Computed values

## black dioptase (CuSiO3) (space group R-3), (11-20) surface, ending in 2 O over Si
r2SCAN results
surface energy: 1.0 J m-2

## Au (space group Im-3m), (100) surface, ending in Au over Au
r2SCAN results
surface energy: 1.1 J m-2
experiment: Au (fcc, Fm-3m): mean surface energy 1.4 J/m² (solid surface tension)

## BiNbO4 (space group C2/c), (100) surface, ending in half a plane of Bi over O
r2SCAN results
surface energy: 0.8 J m-2

## CuLuSe₃Sr (space group Cmcm, orthorhombic), (130)-oriented surface, Cu-terminated, with SrSe beneath
r2SCAN results
surface energy: 0.5 J m-2

## Zn2WO4 (space group C2/c), (010) surface, ending in 2 O over 2 Zn
r2SCAN+U results
surface energy: 0.3 J m-2

## C6H12N2O6P2Zn2 (space group P21/c), (001) surface, ending in Zn over O
r2SCAN+rVV10 results
surface energy: 0.7 J m-2

## Sr2BiGeS5 (space group Cmc21), (100) surface, ending in Sr2BiGeS5 over Sr2BiGeS5
r2SCAN+rVV10 results
surface energy: 0.8 J m-2

## rock-salt AsPr, (110)-oriented surface, terminated by half a layer of AsPr, with AsPr beneath
r2SCAN+rVV10 results
surface energy: 1.2 J m-2

## LaPtZn₃ (space group Cmcm, orthorhombic), (001)-oriented surface, terminated by half a layer of Zn, with LaPtZn beneath
r2SCAN results
surface energy: 1.2 J m-2

## Au₂Ca₂Pb (space group P4/mbm, tetragonal), (201)-oriented surface, Au-terminated, with Ca beneath
r2SCAN results
surface energy: 0.7 J m-2

## La4As3 (space group I-43d), (100) surface, ending in half a plane of As over 2 La
r2SCAN+rVV10 results
surface energy: 1.2 J m-2

## MnP-type PtGe (space group Pnma), (101) surface, ending in Ge over Ge and 2 Pt
r2SCAN results
surface energy: 1.2 J m-2

## AsIrMgO₆ (space group P3̄1c, trigonal), (101̄2)-oriented surface, terminated by 2 O, with O beneath
r2SCAN results
surface energy: 0.9 J m-2

## BaPt(PO4)2 (space group C2/m), (11-2) surface, ending in O over O and O
r2SCAN results
surface energy: 0.9 J m-2

## Pt₃Ru₂ (space group R3̄m, rhombohedral), (011̄2)-oriented surface, Ru-terminated, with Pt beneath
r2SCAN results
surface energy: 2.4 J m-2

## MgO, (210)-oriented surface, MgO-terminated, with MgO beneath
r2SCAN results
surface energy: 1.8 J m-2
experiment: MgO (Fm-3m): mean surface energy 1 J/m² (298 K, in vacuum or inert gas)

## Cs₂H₆Pt (space group Fm3̄m, cubic), (331)-oriented surface, terminated by 2 H, with Cs beneath
r2SCAN results
surface energy: 0.2 J m-2

## Ca₂Ir₃Mn (space group R3̄m, rhombohedral), (011̄2)-oriented surface, terminated by half a layer of MnIr, with Ca beneath
r2SCAN results
surface energy: 1.5 J m-2

## Sr5Bi2O2 (space group P4/mmm), (102) surface, ending in half a plane of Sr over Sr and Sr
r2SCAN+rVV10 results
surface energy: 0.8 J m-2

## Fe₂Mo Laves phase, (0001)-oriented surface, terminated by half a layer of Fe, with Mo beneath
r2SCAN results
surface energy: 2.9 J m-2

## CoGdSi (space group P4/nmm, tetragonal), (001)-oriented surface, Gd-terminated, with Si beneath
r2SCAN results
surface energy: 0.7 J m-2

## GdFeO3-type O₃SmTi, (100)-oriented surface, terminated by 2 O, with Sm beneath
r2SCAN+U results
surface energy: 1.4 J m-2

## 6H-perovskite Ba₃BiO₉Ru₂, (010)-oriented surface, terminated by half a layer of Ba₂Bi₂, with O beneath
r2SCAN results
surface energy: 0.7 J m-2

## Ba₂IrO₆Sr (space group C2/m, monoclinic), (201̄)-oriented surface, terminated by half a layer of Sr, with BaO₂ beneath
r2SCAN results
surface energy: 1.1 J m-2